Computed values

- Ga3BN2P2 (11-20) surface (P3m1), slab thickness = 6.7 Å: DFT-PBEsol IP 5.28 eV
- Y3CuAl3Ge2 (10-10) surface (P-62m), slab thickness = 18.1 Å: DFT-PBEsol surface energy per unit area 1.26 J m⁻²
- Mg3Cd3Zn2S8 (P-4), neutral V_Zn (site 2 of 2), supercell of 32 atoms: WC net spin magnetisation per cell 2 μB, largest single-site spin moment (m_max) 0.471 μB
- B4PAsSb2 (Pmm2), Se_As, 1-in-8 replacement: DFT (LDA) (remark: doubtful: it includes the strain energy of another functional's geometry) substitutional energy 1.12 eV
- Hf4TaC5 (R-3m), neutral Ta_Hf (site 1 of 2), supercell of 30 atoms: revTPSS electronic density of states near the Fermi level (within about 0.4 eV) 0.215 states/eV per atom
- ScNi2Al (Fm-3m), (110) surface, 8.5 Å film: mBEEF electron work function 3.98 eV
- Ca4ZnAl (P4/mmm), (110) surface, 13.0 Å film: DFT-r2SCAN (remark: doubtful) electronic density of states near the Fermi level (within about 0.2 eV) 0.730 states/eV per atom
- NiCuSn4 (P4/mmm), Cd_Sn, 1-in-16 replacement: DFT-HSE06 substitutional energy -0.31 eV
- SrHfPt (100) surface (P4/nmm), slab thickness = 7.0 Å: DFT-HSE06 electronic density of states near the Fermi level (within about 0.2 eV) 0.599 states/eV per atom
- BaMo2F8 (Immm), (010) surface, 12.5 Å film: WC (remark: not the ground state) IP 4.84 eV
- La4BiTe7 (P-4m2), neutral Te vacancy (site 5 of 5), 24-atom cell: DFT-HSE06 electronic density of states near the Fermi level (within about 0.4 eV) 0.253 states/eV per atom
- Ru2RhCo3 (11-20) surface (P3m1), slab thickness = 3.9 Å: DFT-HSE06 calculated energy band gap 0.00 eV